Calculated properties

Q: What does r2SCAN+rVV10 with PBEsol's Born charges and ε∞ give for the perovskite phase of SrTiO3 ((001) film clamped to the lattice of SrIrO3, space group Ima2, pseudocubic axes a ≤ b, single domain at 0 K and fixed strain) (remark: this method missed its lab check; the cell is polar, so this may be a frozen ferroelectric's response; omits the quantum motion that keeps real SrTiO3 non-polar)?
A: The lowest principal static permittivity is 78.9, the middle principal static permittivity is 217 and the highest principal static permittivity is 221.